[r2SCAN+D3(BJ)-ATM] In5Ga3Se5S3 (P3m1), Sb substituting for S (site 1 of 3), 1 in 9: total spin magnetic moment of the cell = 1 μB, maximum local spin moment = 0.238 μB
[r2SCAN+SOC] TlCdBr3 (Pnma) (remark: doubtful: it includes the strain energy of another functional's geometry): formation enthalpy = -1.12 eV atom⁻¹
[WC] monoclinic Cs₂InBr₃Cl₂ (Cm) (remark: doubtful: it includes the strain energy of another functional's geometry): excess enthalpy over a mechanical mixture of I4mm Cs₂InCl₅ and I4mm Cs₂InBr₅ = 2.299 meV per atom
[PET-OMat-S (machine-learned potential)] Ce3AlC (R-3m), Ga substituting for Al, 1 in 7: ΔE_sub = -0.29 eV
[r2SCAN+D3(BJ)] monoclinic HfTi₂SnS₈ (P2/m): calculated E_gap (HOMO-LUMO) = 0.085 eV
[PET-MAD-S 1.6 (machine-learned potential)] La3Pd (Cmcm), neutral La vacancy (15-fold site), 24-atom cell, Pd-rich: formation enthalpy = 1.32 eV
[r2SCAN+SOC] monoclinic YSc₆InN₈ (C2/m), neutral indium-on-scandium antisite defect (InSc) (site 1 of 3), pure-element reservoirs, 32-atom supercell (remark: doubtful: it includes the strain energy of another functional's geometry): formation enthalpy = 4.54 eV
[HSE06] (100) tetragonal NaAg₂AsO₄ surface (I4̄2m), 12.3 Å thick film: calculated E_gap = 1.91 eV
[BLYP] monoclinic ordered PbHf₀.₅Ti₀.₅O₃ (Cm), neutral lead vacancy (VPb) (site 1 of 2), pure-element reservoirs, 30-atom supercell (remark: doubtful: it includes the strain energy of another functional's geometry): formation enthalpy = 4.06 eV
[WC] triclinic Sr₂Ca₃Pd₂ (P1̄): mean density of states in a window of roughly ±0.4 eV centred on EF = 0.572 states/eV per atom
[BEEF-vdW] (101) tetragonal Lu₂Cu₂In surface (P4/mbm), 9.8 Å thick film (remark: doubtful): mean density of states in a window of roughly ±0.2 eV centred on EF = 0.700 states/eV per atom
[r²SCAN] orthorhombic perovskite potassium niobate, neutral fluorine interstitial (Fᵢ), 30-atom supercell: total spin magnetic moment of the cell = 1 μB, maximum local spin moment = 0.523 μB
[r²SCAN] NbIr2 (I41/amd): lattice parameter a = 3.900 angstrom, length of lattice vector c = 24.11 angstrom, crystal density = 17.29 g/cm^3, mean NN distance = 2.724 angstrom, separation of the closest pair of atoms = 2.707 angstrom
[r²SCAN] triclinic Na₂Pb₂S₃ (P1̄), tin on the lead site (SnPb), on 1 of 10 sublattice sites: lattice parameter a = 4.326 angstrom, lattice constant b = 7.059 angstrom, length of lattice vector c = 7.331 angstrom, ⟨dNN⟩ (dopant site, 5-fold coordination) = 2.941 angstrom, relative change in volume per atom = -0.051 %
[WC] Ti5Ga2N3 (R-3m), Hf substituting for Ti (site 1 of 3), 20% Hf: mean density of states in a window of roughly ±0.4 eV centred on EF = 0.458 states/eV per atom
[PBEsol] monoclinic Y₆Sb₅Se (C2/m): calculated E_gap = 0.00 eV
[PBEsol] monoclinic BaH₂O₇Cl₂ (C2/c), bromine on the chlorine site (BrCl), on 1 of 4 sublattice sites: ΔE_sub = 0.36 eV
[r2SCAN+SOC] (100) tetragonal VPtGa surface (I4mm), 9.7 Å thick film: mean density of states in a window of roughly ±0.2 eV centred on EF = 0.509 states/eV per atom
[optB88-vdW] monoclinic PdSnSe₃ (P2₁/m), ultrathin sheet, 2-layer (remark: doubtful: the k-mesh, or the interpolation on it, may be too coarse): mean density of states in a window of roughly ±0.2 eV centred on EF = 0.372 states/eV per atom
[SOGGA] orthorhombic AgInTeSe (I2₁2₁2₁): Debye temperature ΘD from the average sound velocity = 164.0 K
[HSE06] trigonal TiWCN (P3), neutral titanium vacancy (VTi) (site 3 of 3), 36-atom supercell: mean density of states in a window of roughly ±0.4 eV centred on EF = 0.292 states/eV per atom
[r2SCAN+SOC] tetragonal dizirconium silicide (Zr₂Si) (I4/mcm), lead on the silicon site (PbSi), on 1 of 8 sublattice sites: ΔE_sub = 2.01 eV
[EAM (force field)] CoPt4Pd (P4/mmm): K0 = 261 GPa
[r²SCAN] tetragonal ordered Ba₀.₇₅Ca₀.₂₅Se (P4/mmm), neutral selenium vacancy (VSe) (next to 2 Ba and 4 Ca), 32-atom supercell: mean radial displacement of the defect's first coordination shell (positive outward) = 0.038 angstrom, maximum host-atom displacement = 0.181 angstrom
[r²SCAN] tetragonal W₂RuNi (P4/mmm), iridium on the ruthenium site (IrRu), on 1 of 8 sublattice sites: lattice parameter a = 3.809 angstrom, length of lattice vector c = 3.834 angstrom, ⟨dNN⟩ (dopant site, 12-fold coordination) = 2.704 angstrom, relative change in volume per atom = 0.140 %
[HSE06] orthorhombic Mg₁₄ZrAl (Amm2), gold on the magnesium site (AuMg) (site 5 of 7), on 1 of 28 sublattice sites: ΔE_sub = -1.18 eV
[r2SCAN+SOC] (110) monoclinic AuAgCuIn₃ surface (C2/m), 14.1 Å thick film (remark: doubtful: it includes the strain energy of another functional's geometry): surface energy γ = 0.51 J/m^2
[HSE06] (112̄0) trigonal Rb₂YScS₄ surface (P3̄m1), 9.8 Å thick film: valence band maximum below the vacuum level = 4.71 eV
[r²SCAN] tetragonal La₄SnSb₂ (I4̄2d), gallium on the tin site (GaSn), on 1 of 4 sublattice sites: lattice parameter a = 9.717 angstrom, length of lattice vector c = 9.783 angstrom, ⟨dNN⟩ (dopant site, 8-fold coordination) = 3.310 angstrom, relative change in volume per atom = -0.766 %
[PBEsol] tetragonal Rb₂Sc₂Bi₂Se (I4/mmm): mean density of states in a window of roughly ±0.4 eV centred on EF = 0.324 states/eV per atom
[BLYP] orthorhombic Ru₆GeSi₅ (Pmmm), neutral ruthenium vacancy (VRu) (14-fold site), 24-atom supercell: mean density of states in a window of roughly ±0.4 eV centred on EF = 0.285 states/eV per atom
[PBEsol] cubic terbium dialuminide (TbAl₂) (Fd3̄m): spin polarization near the Fermi level = -78.19 %, maximum local spin moment = 6.033 μB